First-principles data

Q: What does r²SCAN give for TaTiW intermetallic [Imma, no. 74] (with the lattice vectors of ZrTiW)?
A: The density of states N(E) averaged over approximately E_F ± 0.2 eV is 0.951 states/eV per atom, the unscreened plasma energy averaged over polarisation directions is 3.308 eV and the direction-averaged ρλ is 13.51 10⁻¹⁶ Ω m².

Q: What does r2SCAN+SOC give for hexagonal VSi₂?
A: The density of states N(E) averaged over approximately E_F ± 0.2 eV is 0.540 states/eV per atom.